Simulation summary

When CuCo (space group No. 187) is calculated with PBE, the mass density is 8.864 g/cm3, the average nearest-neighbour interatomic distance is 2.492 Å, the cell length a is 2.492 Å, the cell length c is 4.266 Å and the mean distance d<sub>avg</sub> of the 12 nearest atoms from the Cu site is 2.532 Å.